DFT results

Task: estimate the DFT-HSE06 result for the Zn interstitial (Zn_i) in germanium (experimental lattice constant, charge state +1, S = 1/2, approximately Td symmetry) (remark: probably depends on the cell's size).
Answer: net spin magnetization summed over all Ge sites 0.75 electrons and net spin magnetization summed over all Zn sites 0.24 electrons